Simulation summary

## ordered AgIn₀.₅Ga₀.₅Te₂ (I-4, tetragonal), (2 1 1) surface
r²SCAN+rVV10 results
surface energy per unit area: 0.50 J/m^2